DFT results

crystal & space group & case & method & remark & highest optical phonon frequency at Γ [cm-1] \\
\hline
Ag₈Al & No. 139 & +1.5% biaxial strain parallel to (110) & DFT (r2SCAN) & without LO-TO splitting & 194 \\
Al₅PAs₃Sb & No. 160 & - & GFN1-xTB (tight binding) & without LO-TO splitting & 416 \\